Computed values

formula, system, method, remark, proposed-path barrier height above the adsorbed initial state [eV]
dissociation of adsorbed BH3 to adsorbed BH2 and H on Ir(111) with 3.1 preadsorbed acetylacetonate ligands per nm², "1.61 nm² cell, acac: acetylacetonate", optB88-vdW//rev-vdW-DF2, the same calculation in rev-vdW-DF2 missed its lab check on clean surfaces' barriers; an adsorbed state may be short-lived; the layer has a lower arrangement that the search missed; the search may have missed a lower arrangement of the layer; no saddle was found on the path; further bonds break past the saddle; the top lies below the separated reactants or products, 0.11